Simulation summary

| formula | case | theory | remark | result |
|---|---|---|---|---|
| a-Al₂O₃ with 7.2 F/nm² | reaction F* + MoCl5 → Cl* + MoFCl4, 1.11 nm² of surface per supercell | r2SCAN+rVV10 | not checked against measurements; one patch of a glass that a learned potential made; other bonds change too; the slab has a lower form | E(adsorbed products) − E(separated reactants) -1.55 eV; reaction energy from the separated reactants to the separated products 1.29 eV; product desorption energy 2.84 eV |
| H-terminated Si(110) (one H per top-layer Si atom) | GeCl4 adsorbed, surface cell area 1.25 nm², p = 10 Pa | transition-state theory on ωB97M-V//r2SCAN+rVV10 | not checked against measurements | log10(θ) at adsorption-desorption equilibrium for the intact molecule, 250 °C, reactions ignored -9.0 |
| TiN(100) (clean surface) | tetrakis(tert-butoxo)hafnium adsorbed, 1.78 nm² of surface per supercell | r2SCAN+rVV10 | - | nearest-neighbor distance from the molecule's Hf to surface N 1.99 Å; nearest-neighbor distance from the molecule's O to surface Ti 2.23 Å; relative lengthening of the molecule's most elongated Hf-O bond upon adsorption 9 %; net molecular charge in the adsorbed state (Bader partitioning) -0.59 e |
| bare C54-TiSi₂(001) slab | reaction [C2H5O]* + MoCl5 → Cl* + [C2H5O]MoCl4 at a full inhibitor layer of ethanol (bound by EtOH → C2H5O* + H*; 5.1 per nm²), 1.57 nm² of surface per supercell | rev-vdW-DF2//r2SCAN+rVV10 | not checked against measurements; an unconfirmed saddle; the slab has a lower form | saddle-point energy relative to the isolated reactants -0.43 eV |
| a-HfO₂ with a surface OH coverage of 6.7 per nm² | reaction O-H* + InCp → O-In* + CpH (InCp = (cyclopentadienyl)indium), 1.19 nm² of surface per supercell | optB88-vdW//r2SCAN+rVV10 | r2SCAN+rVV10 missed its lab check on barriers; one patch of a glass that a learned potential made | activation energy from the adsorbed state 0.80 eV; saddle-point energy relative to the isolated reactants -0.14 eV |
| clean (101̄0) facet of Ru | reaction HfCl4 → HfCl3* + Cl* at a full inhibitor layer of aniline (bound by aniline → C6H6N* + ½ H2; 3.3 per nm²), surface cell area 0.92 nm², p = 10 Pa | transition-state theory on r2SCAN+rVV10 | not checked against measurements; from a constrained structure, not a true saddle; may include the layer's own decomposition; r2SCAN+rVV10's magnetism here may be an artefact; with estimated vibrations | lg(A/s⁻¹) for the forward reaction of the adsorbed reactant, T = 250 °C 13.1 |
| Co(0001), with a full layer of H in fcc hollows | reaction Ru(tmm)(CO)3 → Ru(tmm)(CO)2* + CO* (Ru(tmm)(CO)3 = tricarbonyl(trimethylenemethane)ruthenium), 0.84 nm² cell, gas at 10 Pa | transition-state theory on r2SCAN+rVV10 | this method missed its lab check on sticking probabilities; a lower path may exist; another reaction may be faster | Arrhenius activation energy Ea with the adsorbed state as initial state, T = 250 °C 1.88 eV; lg(A/s⁻¹) for the forward reaction of the adsorbed reactant, T = 250 °C 11.1; decadic logarithm of the rate coefficient in s⁻¹ for reaction out of the adsorbed state at 250 °C -7.0; log10 of the back-reaction rate constant in s⁻¹ at 250 °C 0.3; log10 of the forward rate per site in s⁻¹ at 250 °C, ignoring the reverse reaction -15.7 |
| a-SiO₂ with a surface OH coverage of 4.1 per nm² | MoCl5 adsorbed on a full inhibitor layer of benzoic acid (bound by PhCOOH + OH* → C7H5O2* + H2O; 3.4 per nm²), less one molecule per cell,, 1.45 nm² of surface per supercell | transition-state theory on HSE06-D3(BJ)//r2SCAN+rVV10 | not checked against measurements; one patch of a glass that a learned potential made; the slab has a lower form; with estimated vibrations | Arrhenius desorption activation energy of the intact molecule at 400 °C 1.39 eV; common logarithm of k_des in s⁻¹ for the molecularly adsorbed species leaving intact at 250 °C 5.0; common logarithm of k_des in s⁻¹ for the molecularly adsorbed species leaving intact at 400 °C 8.0; common logarithm of k_des in s⁻¹ for the molecularly adsorbed species leaving intact at 550 °C 9.9 |
| clean (100) facet of Cu | reaction [C6H5N]H* + Hf(NMe2)4 → [C6H5N]Hf(NMe2)3* + HNMe2 (Hf(NMe2)4 = tetrakis(dimethylamido)hafnium) at a full inhibitor layer of aniline (bound by aniline → C6H6N* + ½ H2; 3.9 per nm²), less one molecule per cell,, 1.01 nm² of surface per supercell | r2SCAN+rVV10 | - | net Bader charge of the reacting H atom at the TS 0.46 e; net Bader charge of the reacting Hf atom at the TS 2.48 e |
| native Mo oxide modelled as amorphous MoO₃ at an OH density of 4.1 nm⁻², after the reaction O-H* + MoOF₄ → O-MoOF₃* + HF | reaction MoOF3* + H2 → MoHF3(OH)*, 1.46 nm² of surface per supercell | HSE06-D3(BJ)//r2SCAN+rVV10 | not checked against measurements; from a constrained structure, not a true saddle; one patch of a glass that a learned potential made; the precursor's own reaction is doubtful | saddle-point energy relative to the isolated reactants 2.20 eV |
| wurtzite CoO(0001) with 5.7 bridging OH per nm² (a model of cobalt's native oxide), carrying the product of Ru(dmbd)(CO)3 → Ru(dmbd)(CO)2* + CO | H2 adsorbed, 1.40 nm² cell, gas at 10 Pa | transition-state theory on r2SCAN+rVV10 | not checked against measurements | log10(θ) at adsorption-desorption equilibrium for the intact molecule, 250 °C, reactions ignored -7.6 |
| clean (110) facet of Mo | reaction MoO2Cl2 → MoO2Cl* + Cl* at a full inhibitor layer of CF3C2H4SH (bound by CF3C2H4SH → C3H4SF3* + ½ H2; 5.9 per nm²), 1.54 nm² of surface per supercell | rev-vdW-DF2//r2SCAN+rVV10 | not checked against measurements; from a constrained structure, not a true saddle; the inhibitors move aside, over an unknown barrier; the top may be a constrained point on the way into the layer | saddle-point energy relative to the isolated reactants 3.19 eV |
| bare W₂N(001) with the tetragonal β-Mo₂N structure | bis(ethylcyclopentadienyl)ruthenium adsorbed on a full inhibitor layer of (dimethylamino)trimethylsilane (bound by SiMe3(NMe2) → SiC5H14N* + ½ H2; 2.0 per nm²), less one molecule per cell,, 1.46 nm² of surface per supercell | r2SCAN+rVV10 | its electronic state is in doubt; the slab has a lower form | nearest-neighbor distance from the molecule's C to surface W 2.27 Å; Ru height of the precursor above the pristine layer's top heavy atom -0.9 Å; net molecular charge in the adsorbed state (Bader partitioning) -0.90 e |
| hydroxylated rutile SnO₂(110), with 4.7 terminal OH and 4.7 bridging OH per nm² | reaction O-[C3H9Si]* + HfCl4 → O-HfCl3* + [C3H9Si]Cl at a full inhibitor layer of (dimethylamino)trimethylsilane (bound by SiMe3(NMe2) + H* → SiC3H9* + C2H7N; 2.3 per nm²), less one molecule per cell,, surface cell area 1.29 nm², p = 10 Pa | transition-state theory on HSE06-D3(BJ)//r2SCAN+rVV10 | not checked against measurements; from a constrained structure, not a true saddle; sensitive to the slab's thickness; with estimated vibrations | log10 of the net rate per site in s⁻¹ at 150 °C, for this reaction in the absence of competing ones -17.4; log10 of the net rate per site in s⁻¹ at 250 °C, for this reaction in the absence of competing ones -11.6; log10 of the net rate per site in s⁻¹ at 350 °C, for this reaction in the absence of competing ones -7.6 |
| clean CoSi₂(111) surface with Si-Co-Si trilayer termination | tetrakis(dimethylamido)hafnium adsorbed on a full inhibitor layer of (dimethylamino)trimethylsilane (bound by SiMe3(NMe2) → SiC5H14N* + H*; 2.7 per nm²), less one molecule per cell,, 1.10 nm² of surface per supercell | transition-state theory on r2SCAN+rVV10 | not checked against measurements; with estimated vibrations | Arrhenius desorption activation energy of the intact molecule at 250 °C 1.06 eV; log10 A (s⁻¹), molecular desorption, 250 °C 19.1; common logarithm of k_des in s⁻¹ for the molecularly adsorbed species leaving intact at 150 °C 6.5; common logarithm of k_des in s⁻¹ for the molecularly adsorbed species leaving intact at 250 °C 8.9; common logarithm of k_des in s⁻¹ for the molecularly adsorbed species leaving intact at 350 °C 10.5 |
| clean (111) facet of Ir | MoO2Cl2 adsorbed on a full inhibitor layer of (dimethylamino)trimethylsilane (bound by SiMe3(NMe2) → SiC5H14N* + ½ H2; 1.9 per nm²), 1.59 nm² of surface per supercell | r2SCAN+rVV10 | - | nearest-neighbor distance from the molecule's O to surface Ir 2.03 Å; Mo height of the precursor above the pristine layer's top heavy atom -1.1 Å; net molecular charge in the adsorbed state (Bader partitioning) -0.73 e |